{"compound": "bixbyite In2O3", "space_group": "Ia-3", "system": "Mg on In's site next to Ti on In's site, charge +1, spin 1/2, on the In site with 6 O at a mean 2.18 Å and the In site with 6 O at a mean 2.19 Å, about C1 symmetry, nucleus: In with 5 O at 2.10 to 2.20 Å, 2.63 Å from the atom with the most spin", "method": "PBEsol on HSE06 geometries", "remark": "a lower, rearranged state exists; the isotropic part lacks core polarization", "isotropic part of the ¹¹⁵In hyperfine interaction [MHz]": -79.8, "anisotropic ¹¹⁵In hyperfine interaction constant b (A∥ = a + 2b) [MHz]": 1.43}
{"compound": "zinc-blende InP", "space_group": "F-43m", "system": "interstitial H, charge 0, spin 1/2, about C3v symmetry, nucleus: In with 4 P at 2.54 to 2.57 Å and 1 H at 2.77 Å, 4.22 Å from the atom with the most spin, mean of 3 alike", "method": "DD-PBE0 on HSE06 geometries", "remark": "this charge is never the stable one; the isotropic part lacks core polarization", "isotropic part of the ¹¹⁵In hyperfine interaction [MHz]": 199, "anisotropic ¹¹⁵In hyperfine interaction constant b (A∥ = a + 2b) [MHz]": 5.24}